LaSc7Au8Ge8 (P3m1), (10-11) surface | r²SCAN | surface energy σ: 1.1 J/m²
antiperovskite lithium oxychloride | r²SCAN | shear modulus G: 44 GPa | Young's modulus E: 104 GPa
Ga9Ge2SiBiAs5 (C2, no. 5) | r²SCAN | theoretical density: 5.40 g/cm^3 | formation energy ΔEcp relative to the most competing phases: 98 meV atom⁻¹ | cohesive energy: 3.19 eV/atom | total density of states (TDOS) at EF: 0.26 per eV per atom
Co3Ni2Pd (C2/m) | r²SCAN | largest atomic magnetic moment: 1.99 μ_B | saturation magnetization: 1.26 T | modulus of the electron spin polarization P(EF): 65 % | E(lowest non-FM order) − E(FM): 13 meV per magnetic atom